Calculated properties

ZrAuGe2 in P4/nmm, on the lattice of ZrCuGe2
functional: BLYP
mean density of states in a window of roughly ±0.2 eV centred on EF: 0.429 states/eV per atom

KLiSnS2 in C2/m, at 3 GPa
functional: HSE06
theoretical direct band gap: 2.565 eV